Computed values

formula	symmetry	functional	result
cubic WCaF6	Fm-3m, cubic	PET-MAD-S 1.6 (machine-learned potential)	VRH shear modulus G 22.87 GPa; VRH Young's modulus 61.23 GPa; elastic stiffness constant C11 169.5 GPa; elastic stiffness constant C12 10.07 GPa; elastic stiffness constant C44 6.35 GPa; polycrystalline Poisson's ratio ν (Hill average) 0.339
orthorhombic AuAg3La	Imm2, orthorhombic	PET-OMat-S (machine-learned potential)	formation energy -0.33 eV per atom